DFT results

Formula & System & Theory & Remark & Total-energy difference E − E(polar) [meV per 4-atom cell] \\
\hline
2D Sn$_2$SeTe (SnS prototype), top Sn+Se, bottom Sn+Te & in a form with the polar displacement along the diagonal, on its own relaxed lattice & r2SCAN+rVV10 & not checked against measurements & 20.23 \\
an SnS-type monolayer of PbSnSeTe (Sn and Se above, Pb and Te below) & in a form with the polar displacement turned along the zigzag axis, on the polar form's lattice & LDA & not checked against measurements & 18.03 \\